First-principles data

DFT-r2SCAN run on Ru on the Co site at the CSL interface between Si-terminated CoSi₂(111) and Si-terminated 3C-SiC(111), substituting at the Co site of greatest compression, areal density one solute per 1.10 nm², 9:13 cell matching, rotation angle 13.9°, SiC in-plane strains of 1.5% and 1.5% (remark: not checked against measurements; an idealized interface, with no sites tried inside the SiC) finished: solute segregation energy, referenced to a substitutional site in bulk CoSi₂ (negative values favour segregation) = -0.30 eV
DFT-r2SCAN run on S substituting for Co at the Σ3 (112)[1-10] symmetric tilt grain boundary in fluorite CoSi2, substituting for Co 1.3 Å from the boundary plane, one solute atom per 1.04 nm² (remark: not checked against measurements) finished: solute segregation energy, referenced to a substitutional site in bulk CoSi₂ (negative values favour segregation) = 0.73 eV
DFT-r2SCAN run on Sn incorporated on the Si sublattice where Si-terminated CoSi₂(111) meets β-Si₃N₄(0001) in a coincidence lattice, substitutional on Si (2.3 Å from the interface plane, one solute per 0.49 nm²), 4:1 commensurate cells, misorientation 0°, Si₃N₄ strains -1.2% and -1.2% (remark: not checked against measurements; an idealized interface, with no sites tried inside the Si3N4; depends on the coverage, as the cell is narrow) finished: solute segregation energy, referenced to a substitutional site in bulk CoSi₂ (negative values favour segregation) = 0.05 eV
DFT-r2SCAN run on Mo occupying an interfacial Si site in the coincidence-matched Si-terminated CoSi₂(111)/Ta-terminated WC-type TaN(0001) heterostructure, one solute per 0.86 nm² of interface, lattice-matched at 7:12 surface cells with a 10.9° twist, mismatch strain of -2.2% and -2.2% taken up by TaN (remark: not checked against measurements; an idealized interface, with no sites tried inside the TaN; may depend strongly on the coverage; the solute relaxes over 1 Å off that site) finished: impurity segregation energy at the most favourable site with respect to a substitutional lattice site in bulk CoSi₂ (negative = exothermic) = -0.36 eV